L12 TiAl3 in Pm-3m (+0.5% biaxial strain in the (001) plane) was studied in PET-MAD-S 1.6 (machine-learned potential), where its volume per atom equals 15.6 A^3/atom.
Within r²SCAN, BiRhF6 in R-3 is found to have a static dielectric constant κ of 9.4.
Within SevenNet-0 (machine-learned potential), Na2HgSiS3Se in Cm is found to have a heat of formation of -0.74 eV/atom.
Ag2InGaSe2Te2 in C2 (+3% biaxial strain in the (001) plane) was studied in PET-OMAD-S+D3(BJ) (machine-learned potential) (remark: without LO-TO splitting), where its highest phonon wavenumber at q = 0 (without LO–TO splitting) equals 213 1/cm.
Within SevenNet-0 (machine-learned potential), GdCoSi in P4/nmm (remark: without LO-TO splitting) is found to have a highest phonon wavenumber at q = 0 (without LO–TO splitting) of 346 1/cm.
ZnCd3Se4 in P-43m was studied in GGA-PBEsol, where its directionally averaged lattice thermal conductivity κ_L at 300 K equals 5.871 W m⁻¹ K⁻¹ and its mean κ_lat of the monoisotopic crystal at T = 300 K equals 6.008 W m⁻¹ K⁻¹.
Within PET-OMat-S (machine-learned potential), Hf2ZrLiN in P4/mmm is found to have a bulk modulus of 126 GPa.
As measured, PbSe (rocksalt, Fm-3m) has a smallest direct gap of 0.29 eV (300 K). PbSe in R-3m was studied in HSE, where its theoretical minimum vertical band gap equals 0.279 eV.
Within HSEsol+SOC, AgSb3 in P4/mmm (using the AgIn3 cell parameters) is found to have an electronic DOS in a window of about ±0.2 eV centered on the Fermi energy of 0.381 states/eV per atom and a mean Fermi velocity ⟨v_F⟩ of 10.09 10⁵ m/s.
Within rVV10, Mo2SSe2Te in R3m (-1.2% biaxial strain in the (0001) plane) is found to have a lowest ω_opt(Γ) (< 0 if imaginary) of 25.63 1/cm.
Within DD-RSH-CAM, SbI3Br2Cl6 in P-1 (at p = 1.5 GPa) is found to have a theoretical minimum vertical band gap of 2.697 eV.
When InP (phase not stated) is measured, the hole mobility is 150 cm²/(V s) (high-purity, undoped) and the hole mobility is 150 cm²/(V s) (undoped, low field). When InP (zincblende, F-43m) is measured, the hole mobility is 0.015 m²/(V s) (298 K). wurtzite InP was studied in PBEsol on HSE06 bands + spin-orbit coupling, where its μ_h in the basal plane at 300 K equals 152.8 cm² V⁻¹ s⁻¹, its hole mobility along the c axis at 300 K equals 101.0 cm² V⁻¹ s⁻¹, its in-plane averaged hole mobility μ_h (strained plane, T = 300 K) equals 126.9 cm² V⁻¹ s⁻¹ and its mobility of holes along the normal to the strained plane at T = 300 K equals 152.8 cm² V⁻¹ s⁻¹.
Within PET-OMat-S (machine-learned potential), ordered Al1.5Ga0.5NAs in Cmm2 (remark: without LO-TO splitting) is found to have a highest phonon wavenumber at q = 0 (without LO–TO splitting) of 514 1/cm.
ordered Ge0.75Si0.25 in P3m1 ((0001) biaxial strain, ε = +1%) was studied in r²SCAN, where its energy difference ΔE with respect to the unstrained lattice equals 2.468 meV per atom and its average of the two in-plane principal stresses (tension taken as positive) equals 1.927 GPa.
Within r²SCAN, LaAgMo2O8 in I-4 (at p = 10 GPa) is found to have a cell parameter a of 5.231 Å, a unit-cell edge length c of 11.08 Å, a ρ of 6.207 g/cc, an average nearest-neighbour interatomic distance of 1.879 Å, a minimum first-shell distance around Ag of 2.416 Å and a longest Ag–X distance (X = first-shell neighbor) of 2.473 Å.
Mo2CuAl in P4/mmm (using the Ti2CuAl cell parameters) was studied in r²SCAN, where its bulk resistivity × MFP, basal plane equals 8.466 10⁻¹⁶ Ω m² and its ρλ product along [001] equals 15.40 10⁻¹⁶ Ω m².
PdZnAs in F-43m was studied in r²SCAN, where its volume per atom equals 17.4 A^3/atom.
Within PET-OMat-S (machine-learned potential), ordered Cs0.5Rb0.5ZnAs in P-3m1 is found to have a lowest ω_opt(Γ) (< 0 if imaginary) of 36.99 1/cm, a directionally averaged lattice thermal conductivity κ_L at 300 K of 2.251 W m⁻¹ K⁻¹, a basal-plane (⊥ c) lattice thermal conductivity at T = 300 K of 2.986 W m⁻¹ K⁻¹, a c-axis lattice thermal conductivity at 300 K of 0.781 W m⁻¹ K⁻¹ and a mean κ_lat of the monoisotopic crystal at T = 300 K of 2.283 W m⁻¹ K⁻¹.
HfZrInAl in P4mm (on the lattice of HfTiInAl) was studied in r²SCAN, where its electronic DOS in a window of about ±0.2 eV centered on the Fermi energy equals 0.632 states/eV per atom, its mean Fermi velocity ⟨v_F⟩ equals 4.424 10⁵ m/s, its Drude ħω_p (rms average over x, y and z) equals 4.958 eV, its basal-plane Drude plasma energy ħω_p equals 5.716 eV, its c-axis unscreened plasma energy equals 2.898 eV and its ⟨ρλ⟩ (orientational average) equals 11.10 10⁻¹⁶ Ω m².
Sr2Au in Fm-3m was studied in PET-OMAD-S (machine-learned potential), where its heat of formation equals -0.47 eV/atom.
Within TM, Cu4Ni2Sn3Sb3 in R32 (remark: doubtful: the cell isn't fully relaxed) is found to have an electronic DOS in a window of about ±0.4 eV centered on the Fermi energy of 0.390 states/eV per atom and an excess enthalpy over a mechanical mixture of P-6m2 Ni2SnSb and P-6m2 Cu2SnSb of -0.449 meV per atom.
HfScCu in P4/mmm was studied in GGA-PBEsol, where its c44 equals 45.72 GPa, its Drude ħω_p (rms average over x, y and z) equals 3.616 eV, its basal-plane Drude plasma energy ħω_p equals 3.979 eV, its c-axis unscreened plasma energy equals 2.752 eV, its ⟨ρλ⟩ (orientational average) equals 9.486 10⁻¹⁶ Ω m² and its bulk resistivity × MFP, basal plane equals 8.017 10⁻¹⁶ Ω m².
NiCuAl2 in R3m was studied in GGA-PBEsol, where its bulk resistivity × MFP, basal plane equals 10.66 10⁻¹⁶ Ω m², its ρλ product along [001] equals 10.64 10⁻¹⁶ Ω m², its Poisson's ratio ν_H in the Hill approximation equals 0.301, its longitudinal wave speed c_L in a polycrystal equals 6.203 km/s, its v_t (polycrystal) equals 3.306 km/s and its Debye temperature derived from elastic moduli equals 471.4 K.
Within PET-OMat-S (machine-learned potential), FeCoSn4 in I422 is found to have a heat of formation of -0.01 eV/atom.